DFT results

CsTi7Bi3 (P-3m1, No. 164) by r2SCAN+rVV10 → volume 24 Å³ per atom
double perovskite La2MgIrO6, (111)-oriented surface by band alignment (HSE06, as a correction to r2SCAN) (remark: about 1.7 eV less on a face of like energy) → barrier for holes from GaAs by HSE06 0.28 eV
YPt (P6_3/mmc, No. 194) by BEEF-vdW → volume 24 Å³ per atom
WO(P2O7) (C2/m) by r2SCAN+rVV10 → volume 12 Å³ per atom
Co2Te3O12 (Cmm2) by r2SCAN → shear modulus 72 GPa, Young's modulus 187 GPa
CaSnTe2 (P4/nmm, No. 129), hydrogen at an interstitial site by r2SCAN, against HSE06's band edges → defect's donor level, below the conduction-band bottom 0.62 eV, defect's deepest level, from the nearer band edge 0.31 eV, defect's acceptor level, above the valence-band top 0.31 eV, formation energy of interstitial H⁺ at the valence-band top 1.61 eV
BeGeSi29N40 (P1, No. 1), (001)-oriented surface by r2SCAN (remark: may be polar) → surface energy 2.6 J/m²
NbMoInB2 (Cmcm, No. 63) by r2SCAN+rVV10 → formation energy -0.5 eV per atom
Tl8TiO6 (R-3, No. 148), (0001)-oriented surface by r2SCAN+rVV10 → surface energy 0.3 J/m²
ThFeB4 (Pbam, No. 55), double counting: fixed, kelvin: 600 by r2SCAN+DMFT at 600 K with a fixed double counting, paramagnetic → paramagnet's gap by DMFT 0.0 eV, paramagnet's largest lasting local moment along one axis by DMFT 0.57 μB, largest instantaneous local moment along one axis by DMFT 1.79 μB
Mg2TlSn2As5 (C2, No. 5), (110)-oriented surface by r2SCAN (remark: may be polar) → surface energy 0.6 J/m²
Ag6BiSbS8 (P-42m, No. 111) by HSE06 → calculated band gap with spin-orbit coupling 0.27 eV
NbMoAs2S4 (P2_1/c, No. 14) by r2SCAN → volume 21 Å³ per atom
Si7O4N2 (P21) by r2SCAN → magnetic moment 0.0 μB per atom
NbMoN3 (Cmcm, No. 63), (011)-oriented surface by r2SCAN → surface energy 1.2 J/m²
Zr2TiN3 (I4/mmm) by r2SCAN → magnetic moment 0.0 μB per atom
Rb3NbO4 (Pnma, No. 62), (111)-oriented surface by r2SCAN → surface energy 0.3 J/m²
GdAs31Te16Se32 (Cm, No. 8) by r2SCAN+rVV10 → bulk modulus 27 GPa
BeWN2 (P6_3mc, No. 186), (10-11)-oriented surface by r2SCAN+rVV10 (remark: may be polar) → surface energy 3.0 J/m²
Cs8Fe8SnGe15O48 (P1, No. 1) by r2SCAN+U → density 4.02 g/cm³, energy above competing phases 23 meV/atom
TlRh2O4 (R-3m), (0001) surface by r2SCAN → work function 4.0 eV
Dy5Lu3Ir2In2 (F-43m, No. 216) by PBEsol (remark: 4f levels left out) → calculated band gap 0.0 eV
Mg2Hf5O12 (P-1) by HSE06 → calculated band gap 6.3 eV
Na2Ba3Sr3Ca2B6N12 (R-3m, No. 166) by HSE06 → magnetic moment 0.0 μB per atom
InSbSe2 (R-3m, No. 166) by r2SCAN+rVV10 → density 6.15 g/cm³, energy above competing phases 162 meV/atom, cohesive energy 3.04 eV/atom, states at Fermi level 0.04 per eV per atom
Zn15Co16SiO48 (P1, No. 1) by HSE06 → magnetic moment 0.0 μB per atom
Sr5Sb2As (Pnma) by r2SCAN+rVV10 → formation energy -1.3 eV per atom
K3Fe2Co10As36 (P-1, No. 2) by r2SCAN → volume 17 Å³ per atom
LiMg3InTeSe4 (P1) by r2SCAN+rVV10 → volume 27 Å³ per atom
Na2LaNbO5 (P4/nmm) by r2SCAN → formation energy -2.8 eV per atom
LaFeGe2O7 (C2) by r2SCAN → bulk modulus 87 GPa
AgZnAlTe3 (C222_1, No. 20) by r2SCAN+rVV10 → magnetic moment 0.0 μB per atom